First-principles data

When the (11-20) surface of MoZnInF6 (P312) (8.2 Å film) is calculated with r²SCAN+rVV10, the electron affinity χ is 3.4 eV.
We ran r²SCAN+SOC on the (010) surface of NbCuTe2 (P21/m) (3.8 Å film) and found that its electron affinity χ is 4.4 eV.
When a two-dimensional crystal of Zr3TiSe8 (R-3m) (layer number N = 1) is calculated with r²SCAN+D3(BJ), the electron affinity χ is 5.4 eV.
We ran TM on a two-dimensional crystal of germanium diarsenide (GeAs2) (Pbam) (2-layer slab) and found that its electron affinity χ is 4.0 eV.